When the (110) facet of AlCoAg in I4mm, no. 107 (12.2 Å film) is calculated with GGA-PBEsol, the mean NN distance is 2.452 Å, the z_max − z_min of the slab's atomic positions is 10.37 Å and the shortest interatomic contact is 2.279 Å.